{"formula": "CsGaSe2", "sg": "I-42d", "xc": "DFT-r2SCAN", "density [g/cm^3]": 4.61, "cohesive energy Ec [eV per atom]": 3.24}
{"formula": "MgMnGeO4", "sg": "Pnma", "xc": "r2SCAN+U", "enthalpy of formation [eV per atom]": -2.33}
{"formula": "Ag2MgSnSe4", "sg": "I-42m", "xc": "DFT-HSE06", "calculated minimum direct band gap [eV]": 1.02}
{"formula": "BaZn2B3As2N3", "sg": "P321", "xc": "DFT-HSE06", "calculated electronic band gap [eV]": 1.34}
{"formula": "α-P4S7", "case": "scheme: MBD, parts: molecules", "xc": "HSE06+MBD (on r2SCAN+rVV10's structures)", "HSE06+MBD lattice energy [kJ mol⁻¹]": 98.1}
{"formula": "ZnSbTe", "sg": "Pnma", "case": "(001)-oriented surface", "xc": "DFT-r2SCAN", "electron work function [eV]": 5.21}
{"formula": "Ta7Nb2Pb2", "sg": "I4/mmm", "xc": "DFT-r2SCAN", "enthalpy of formation [eV per atom]": 0.08}
{"formula": "Th3IrIn5", "sg": "P-62m", "xc": "DFT-r2SCAN", "shear modulus G [GPa]": 49, "E-modulus [GPa]": 125}